DFT results

r2SCAN+rVV10 gives Cu2SnTe4 (space group I-42m) a calculated band gap of 0.0 eV.

HSE06 hybrid DFT predicts that Rb3Ce2YS6 (space group C2/m) has a calculated band gap of 3.0 eV.